Computed values

C<sub>16</sub>H<sub>12</sub>FeO<sub>2</sub>Se (P-1) by r2SCAN+rVV10 → electron band mass 3.10 m_e
GaLi<sub>2</sub>BS<sub>4</sub> (I-4) by DFT (r2SCAN) → electron band mass 0.47 m_e
PtSr<sub>4</sub>O<sub>6</sub> (R-3c) by DFT (r2SCAN) → electron band mass 3.30 m_e
Al<sub>2</sub>K<sub>3</sub>Sb<sub>3</sub> (Cmcm) by r2SCAN+rVV10 → electron band mass 0.57 m_e
WCeCa<sub>2</sub>O<sub>6</sub> (R-3) by r2SCAN+U → electron band mass 2.20 m_e
WBrCl3 (P-1) by r2SCAN+U+rVV10 → electron band mass 3.80 m_e
MnRb<sub>2</sub>S<sub>3</sub> (Cmce) by r2SCAN+rVV10 → electron band mass 0.77 m_e
Ba2Hf3Se8 (C2/m) by r2SCAN+rVV10 → electron band mass 0.82 m_e
IrSi<sub>3</sub>As<sub>2</sub> (P1) by DFT (r2SCAN) → electron band mass 0.30 m_e
SrYCuS3 (P21/m) by DFT (r2SCAN) → electron band mass 0.56 m_e
KZnAuSe2 (Cmme) by r2SCAN+rVV10 → electron band mass 0.38 m_e
Tl2CaCoF6 (R-3m) by r2SCAN+U → electron band mass 0.47 m_e
BeMnPaO5 (C2/c) by r2SCAN+U → electron band mass 4.00 m_e
CrNa<sub>3</sub>Rb<sub>3</sub>Br<sub>8</sub> (C2/m) by r2SCAN+U+rVV10 → electron band mass 5.90 m_e
BaPbCd2F8 (I-4m2) by DFT (r2SCAN) → electron band mass 2.60 m_e
AlSeI (Pca2<sub>1</sub>) by r2SCAN+rVV10 → electron band mass 0.98 m_e